* Mn₆IrCo in P6̄m2, neutral cobalt on the manganese site (Co(Mn)) (site 2 of 2), 24-atom cell, from the pure elements: optB88-vdW (remark: doubtful: it includes the strain energy of another functional's geometry) formation enthalpy 0.00 eV
* TaPd₆Te in P4/mmm, neutral palladium on the tellurium site (Pd(Te)), 32-atom cell, from the pure elements: MS0 (remark: doubtful: it includes the strain energy of another functional's geometry) formation enthalpy 0.56 eV
* GaBPSb in P3m1, neutral antimony-site vacancy (V(Sb)), 36-atom cell, from the pure elements: PBEsol+D3 (remark: doubtful: it includes the strain energy of another functional's geometry) formation enthalpy 4.34 eV
* MgCdZn₄O₆ in P3, neutral zinc-site vacancy (V(Zn)) (site 2 of 2), 36-atom cell, from the pure elements: HSE06 (remark: doubtful: it includes the strain energy of another functional's geometry) formation enthalpy 7.48 eV
* HgZnSe2 in Pmn21, neutral F interstitial, 32-atom cell, from the pure elements: PBEsol formation enthalpy -1.53 eV
* Sc7AlN8 in Pmmm, neutral N vacancy (site 3 of 4), 32-atom cell, from the pure elements: HSE06 (remark: doubtful: it includes the strain energy of another functional's geometry) formation enthalpy 3.98 eV
* Rb₂CaThSe₄ in P2/m, neutral rubidium-site vacancy (V(Rb)) (site 1 of 2), 32-atom cell, from the pure elements: PBEsol formation enthalpy 3.19 eV
* RuNiCu₈Al₂ in P3m1, neutral aluminum-site vacancy (V(Al)) (next to 8 Cu), 36-atom cell, from the pure elements: vdW-DF-cx (remark: doubtful: it includes the strain energy of another functional's geometry) formation enthalpy 1.41 eV
* Sr₃IrO₆ in P2₁/c, neutral strontium-site vacancy (V(Sr)) (8-fold site), 40-atom cell, from the pure elements: PBEsol (remark: not the ground state; doubtful) formation enthalpy 6.26 eV
* Ti₂SbS in R3m, neutral oxygen at an interstitial site (Oᵢ), 52-atom cell, from the pure elements: SevenNet-0 (machine-learned potential) formation enthalpy -2.36 eV
* ordered ZnS₀.₂₅Se₀.₂₅Te₀.₅ in I4̄, neutral tellurium on the sulfur site (Te(S)), 32-atom cell, from the pure elements: HSE06 (remark: doubtful: it includes the strain energy of another functional's geometry) formation enthalpy 0.88 eV
* IrCo3Ni4 in C2/m, neutral Co-on-Ir antisite, 32-atom cell, from the pure elements: PBEsol formation enthalpy -0.25 eV
* LaY₂In in I4̄m2, neutral lanthanum-site vacancy (V(La)), 36-atom cell, from the pure elements: LDA (remark: doubtful: it includes the strain energy of another functional's geometry) formation enthalpy 1.98 eV
* Sc₂PtPd in P4/mmm, neutral palladium-site vacancy (V(Pd)), 32-atom cell, from the pure elements: r2SCAN formation enthalpy 1.81 eV
* Ba₃Hf₂MnO₉ in P3̄m1, neutral oxygen-site vacancy (V(O)) (next to 1 Hf and 1 Mn), 30-atom cell, from the pure elements: HSE06 formation enthalpy 3.06 eV
* Zr6VSb2 in P31m, neutral H interstitial, 27-atom cell, from the pure elements: r²SCAN+SOC (remark: doubtful: it includes the strain energy of another functional's geometry) formation enthalpy -0.70 eV
* Fr₃As in P6₃/mmc, neutral arsenic self-interstitial (Asᵢ), 24-atom cell, As-rich: r2SCAN formation enthalpy 1.08 eV
* Sc₃Pd₂Zn₃ in P6̄2m, neutral palladium self-interstitial (Pdᵢ), 24-atom cell, from the pure elements: HSE06 (remark: doubtful: it includes the strain energy of another functional's geometry) formation enthalpy -1.58 eV
* Y2VAsO8 in I-4m2, neutral O interstitial, 36-atom cell, from the pure elements: r²SCAN+rVV10 (remark: doubtful: it includes the strain energy of another functional's geometry) formation enthalpy 1.20 eV
* CsCuBr₃ in C222₁, neutral copper-site vacancy (V(Cu)), 40-atom cell, from the pure elements: PET-OMat-S (machine-learned potential) formation enthalpy 1.18 eV
* Ga₃Al₃PAs₅ in Pm, neutral aluminum-site vacancy (V(Al)) (site 1 of 3), 24-atom cell, from the pure elements: PET-OMAD-S (machine-learned potential) formation enthalpy 3.51 eV
* BaAgAuS2 in C2/m, neutral Au vacancy, 30-atom cell, from the pure elements: HSE06 (remark: doubtful: it includes the strain energy of another functional's geometry) formation enthalpy 1.30 eV
* Cu₂MoO₅ in C2/m, neutral oxygen-site vacancy (V(O)) (1-fold site), 32-atom cell, from the pure elements: r2SCAN formation enthalpy 4.00 eV
* SrTa₂Nb₂O₆ in P4/mmm, neutral oxygen-site vacancy (V(O)) (4-fold site), 33-atom cell, from the pure elements: PBEsol formation enthalpy 6.34 eV
* AcZnPO in R3̄m, neutral hydrogen at an interstitial site (Hᵢ), 32-atom cell, from the pure elements: PBEsol formation enthalpy 1.28 eV
* NiCu₂Al in I4̄m2, neutral aluminum on the nickel site (Al(Ni)), 32-atom cell, from the pure elements: rMS-RPBEl (remark: doubtful: it includes the strain energy of another functional's geometry) formation enthalpy 0.49 eV
* Ga₄Al₃As₇ in P1, neutral arsenic self-interstitial (Asᵢ), 42-atom cell, from the pure elements: HSE06 (remark: doubtful: it includes the strain energy of another functional's geometry) formation enthalpy 3.88 eV
* Rh₃Bi₂S₂ in R3̄m, neutral bismuth-site vacancy (V(Bi)) (6-fold site), 28-atom cell, from the pure elements: WC (remark: doubtful: it includes the strain energy of another functional's geometry) formation enthalpy 2.35 eV
* ordered Mg₀.₅Cd₀.₅S in Pmc2₁, neutral cadmium self-interstitial (Cdᵢ), 32-atom cell, from the pure elements: HSE06 formation enthalpy 2.81 eV
* MgZn₆O₇ in Imm2, neutral oxygen self-interstitial (Oᵢ), 28-atom cell, from the pure elements: r2SCAN formation enthalpy 1.68 eV
* Sc₃Ir₂Cu in P4/mmm, neutral scandium-site vacancy (V(Sc)) (8-fold site), 24-atom cell, from the pure elements: SOGGA (remark: doubtful: it includes the strain energy of another functional's geometry) formation enthalpy 4.57 eV
* SrCo₂N₂ in I4/mcm, neutral cobalt-site vacancy (V(Co)), 30-atom cell, from the pure elements: r2SCAN formation enthalpy 0.88 eV